Computed values

## H interstitial near the SiO2–Si(110) interface, interface 1, 2.2 Å deep in Si, 2 bonded Si neighbours when charged +1, 1 when charged -1
TASK results
remark: one site in one model; the same calculation in HSE06 missed its lab check
defect level (+1/-1) above E_V of silicon: 0.79 eV